formula; case; functional; remark; O 1s BE shift (initial state only) vs. mean O BE of the defect-free film [eV]; O 1s binding energy shift in the initial-state approximation, relative to the same atom without the defect [eV]
InGaZnO4 in a low-density amorphous state at 5.24 g/cm³; "O atom (bonded to 2 In, 1 Ga and 1 Zn; 3.12 Å from the defect) at interstitial H (charge +1; as a hydroxyl; nearest metals Zn at 2.6 Å, Zn at 2.6 Å, In at 2.8 Å, In at 2.9 Å and Ga at 3.2 Å)"; r2SCAN; "not checked against measurements; a learned potential made the glass; without the cell's charged background, about 0.2 eV higher per unit of positive charge; with the core hole its sign may differ"; -0.37; -0.04